- O-deficient site (V_O) with 2 F added, close to the a-HfO2/a-In3GaZn2O8 interface, d_int = 0.5 Å (in a-In3GaZn2O8, from interface #1): r²SCAN (remark: one site in one model; not checked against measurements) E_B (bound if positive) relative to 2 separate interstitial F atoms at 5.4 Å in a-In3GaZn2O8, for E_F = E_CBM(a-In3GaZn2O8) 4.12 eV